DFT-PBEsol gives strontium cerate in P3m1 ((0001) plane strained biaxially by -2%) a theoretical smallest direct gap of 2.042 eV.
DFT-PBEsol predicts that TiMo$_{3}$N$_{4}$ in C2/m has a density of states within about 0.2 eV of the Fermi level of 0.391 states/eV per atom.